Calculated properties

Calculations on the reaction N-H* + Ta(NtBu)(NMe2)3 → N-Ta(NtBu)(NMe2)2* + HNMe2 (first ligand exchange) on β-Si3N4(0001) with 6.0 NH2 and 6.0 NH per nm² (1.50 nm² cell) with HSE06-D3(BJ)//r²SCAN+rVV10 yield a slab LUMO energy relative to vacuum after the reaction step (any gaseous product removed) of -0.82 eV.

With HSE06-D3(BJ)//r²SCAN+rVV10, we obtain for the reaction O-H* + O-Al(acac)2* → (O)2Al(acac)* + Hacac (later ligand exchange; following O-H* + Al(acac)3 → O-Al(acac)2* + Hacac; the grafted Al is bonded to one O and two OH of the surface) on hydroxylated α-Al2O3(0001), with 15.3 bridging OH per nm² (1.37 nm² cell) a slab LUMO energy relative to vacuum after the reaction step (any gaseous product removed) of -1.68 eV.

With HSE06-D3(BJ)//r²SCAN+rVV10, we obtain for the etch step (*Si)3SiBr + H2O(g) → (*Si)3Si(OH) + HBr(g) (H2O replacing Br) on Si(111), with one Br on each top Si atom (1.15 nm² cell) (remark: its k-points omit Γ, so the gap may be too wide) a lowest unoccupied energy level of the slab relative to vacuum after the reaction step and removal of any gaseous product of -4.26 eV.

With HSE06-D3(BJ)//r²SCAN+rVV10, we obtain for the reaction Ga(CH3)3(g) + H* → Ga(CH3)2* + CH4(g) (exchange with a surface group; the two bonds swap partners) at a surface Ge atom next to Ge on Si(001)-(2×1):H (2.36 nm² surface cell) (remark: its k-points omit Γ, so the gap may be too wide) a slab LUMO energy relative to vacuum after the reaction step (any gaseous product removed) of -3.03 eV.

Calculations on the reaction Mg-O-H* + Zr(NMe2)4 → Mg-O-Zr(NMe2)3* + HNMe2 (next cycle's ligand exchange; following O-H* + MgCp2 → O-Mg(C5H5)* + CpH and then O-Mg(C5H5)* + H2O → O-Mg(OH)* + CpH; the grafted Mg is bonded to two O and one OH of the surface) on α-cristobalite SiO2(101) with 4.9 single silanols per nm² (1.63 nm² cell) with HSE06-D3(BJ)//r²SCAN+rVV10 (remark: the starting surface has a lower form) yield a slab LUMO energy relative to vacuum after the reaction step (any gaseous product removed) of -0.86 eV.

With HSE06-D3(BJ)//r²SCAN+rVV10, we obtain for the reaction O-H* + Ta(NMe2)5 → O-Ta(NMe2)4* + HNMe2 (first ligand exchange) on hydroxylated monoclinic ZrO2(-111), with 4.5 bridging OH per nm² (1.33 nm² cell) a slab LUMO energy relative to vacuum after the reaction step (any gaseous product removed) of -1.42 eV.